Simulation summary

Y2PCl3 (P4/mmm), -1.5% biaxial strain in the (100) plane by PBE (remark: doubtful) => DOS near E_F (about ±0.2 eV) 0.240 states/eV per atom
LiMg2Hg (Fm-3m) by WC => DOS near E_F (about ±0.2 eV) 0.255 states/eV per atom, average Fermi velocity 11.09 10⁵ m/s
Ge3Sn (P21/m), +0.8% biaxial strain parallel to (001) by PBEsol => DOS near E_F (about ±0.2 eV) 0.140 states/eV per atom, strain energy 1.053 meV per atom, average in-plane normal stress (+ tensile, − compressive) 0.899 GPa
HfTiGe2 (Pmma), (001)-plane biaxial strain: +3.6%, cell clamped out of plane by PBEsol => DOS near E_F (about ±0.2 eV) 0.533 states/eV per atom, average in-plane normal stress (+ tensile, − compressive) 10.29 GPa
Ge3Sn2C3 (P3m1), at 4 GPa by rev-vdW-DF2 => DOS near E_F (about ±0.2 eV) 0.308 states/eV per atom
In2NP (P3m1), -0.8% biaxial strain in the (10-10) plane by LDA => DOS near E_F (about ±0.2 eV) 0.119 states/eV per atom, strain energy 1.160 meV per atom, average in-plane normal stress (+ tensile, − compressive) -1.208 GPa
Ni3Sn2Sb2 (Cm), -1.6% biaxial strain parallel to (001) by PBEsol => DOS near E_F (about ±0.2 eV) 0.399 states/eV per atom, strain energy 5.436 meV per atom, average in-plane normal stress (+ tensile, − compressive) -3.007 GPa
Ti3Co3Ge2Si (P-6), +2% biaxial strain parallel to (0001) by r2SCAN => DOS near E_F (about ±0.2 eV) 0.814 states/eV per atom, strain energy 8.827 meV per atom, average in-plane normal stress (+ tensile, − compressive) 5.244 GPa
Ni3Ag3Sn2 (Pmm2) by PBE => DOS near E_F (about ±0.2 eV) 0.601 states/eV per atom
Sr2TiCrO6 (P4/mmm), -2.25% biaxial strain parallel to (001) by TPSS => DOS near E_F (about ±0.2 eV) 0.274 states/eV per atom, spin polarisation in the vicinity of the Fermi level 99.84 %, largest on-site spin moment 1.830 μ_B
Pt2Te2SeS (Pm) by PW91 => DOS near E_F (about ±0.2 eV) 0.294 states/eV per atom
SnTiS2Te2 (Pm) by LDA => DOS near E_F (about ±0.2 eV) 0.343 states/eV per atom
Zr4ZnPbC2 (P-6m2) by PBE => DOS near E_F (about ±0.2 eV) 0.534 states/eV per atom
PtNi3GeSi3 (Pm) by PW91 => DOS near E_F (about ±0.2 eV) 0.301 states/eV per atom
MgB2 (P6/mmm), at the lattice parameters of HoB2 by PBE+U => DOS near E_F (about ±0.2 eV) 0.266 states/eV per atom, average Fermi velocity 7.782 10⁵ m/s
CrMnSb2 (Pnnm), on the lattice of CrMnAs2 by LDA => DOS near E_F (about ±0.2 eV) 0.942 states/eV per atom, spin polarisation in the vicinity of the Fermi level -28.40 %, largest on-site spin moment 1.746 μ_B
Pt2AuAg (P2/m) by PBEsol => DOS near E_F (about ±0.2 eV) 0.487 states/eV per atom, average Fermi velocity 6.288 10⁵ m/s
NbMo2 (Fmmm), at the lattice parameters of WMo2 by PBE => DOS near E_F (about ±0.2 eV) 0.524 states/eV per atom, average Fermi velocity 8.276 10⁵ m/s
L11 PtCu, 12 GPa by rVV10 => DOS near E_F (about ±0.2 eV) 0.428 states/eV per atom, average Fermi velocity 7.375 10⁵ m/s
PtNiSi2 (Pmn21), under uniaxial strain of -0.75% in the [010] direction by PBEsol => DOS near E_F (about ±0.2 eV) 0.274 states/eV per atom, strain energy 0.521 meV per atom, uniaxial stress (tension positive) -1.631 GPa
Ag2CuSn (Pmn21), (001)-plane biaxial strain: -1.5%, cell clamped out of plane by r2SCAN => DOS near E_F (about ±0.2 eV) 0.251 states/eV per atom, strain energy 5.631 meV per atom, average in-plane normal stress (+ tensile, − compressive) -3.619 GPa
VPtTe4 (P2/m), +4.5% shear deformation between [100] and [010] by PBE+D3(BJ) => DOS near E_F (about ±0.2 eV) 0.589 states/eV per atom, spin polarisation in the vicinity of the Fermi level 45.89 %, largest on-site spin moment 1.610 μ_B, strain energy 4.670 meV per atom, shear component of the stress tensor 1.355 GPa
MoCo2B4 (Immm), +1.5% biaxial strain parallel to (010) by vdW-DF-cx => DOS near E_F (about ±0.2 eV) 0.278 states/eV per atom, strain energy 6.945 meV per atom, average in-plane normal stress (+ tensile, − compressive) 8.805 GPa
ScBP2 (P-3m1), under uniaxial strain of +1.5% in the [0001] direction by r2SCAN => DOS near E_F (about ±0.2 eV) 0.444 states/eV per atom
NbWSi2 (Pmmm), 3 GPa by SCAN => DOS near E_F (about ±0.2 eV) 0.497 states/eV per atom, average Fermi velocity 7.064 10⁵ m/s
Ni2GaBi (Pmn21), +1.5% uniaxial strain along [001], other dimensions held by PW91 => DOS near E_F (about ±0.2 eV) 0.624 states/eV per atom
Zr2CrB2 (P4/mbm), spins ferromagnetic by WC => DOS near E_F (about ±0.2 eV) 0.730 states/eV per atom, spin polarisation in the vicinity of the Fermi level -45.06 %, largest on-site spin moment 0.876 μ_B
PtAgSnSb (Pmn21), at the lattice parameters of CoAgSnSb by LDA => DOS near E_F (about ±0.2 eV) 0.447 states/eV per atom
SmZnSi (P4/nmm) by PBE => DOS near E_F (about ±0.2 eV) 2.511 states/eV per atom, spin polarisation in the vicinity of the Fermi level 96.21 %, largest on-site spin moment 5.486 μ_B
L10 MnGa (P4/mmm), +0.5% biaxial strain in the (001) plane by PBE => DOS near E_F (about ±0.2 eV) 0.479 states/eV per atom, average Fermi velocity 5.114 10⁵ m/s, spin polarisation in the vicinity of the Fermi level -28.42 %, largest on-site spin moment 2.530 μ_B, strain energy 0.400 meV per atom, average in-plane normal stress (+ tensile, − compressive) 1.134 GPa
InGa3As2Sb2 (Pm), -3% biaxial strain parallel to (001) by PBE (remark: doubtful) => DOS near E_F (about ±0.2 eV) 0.087 states/eV per atom
TiSSe, isolated sheet by PBE => DOS near E_F (about ±0.2 eV) 0.233 states/eV per atom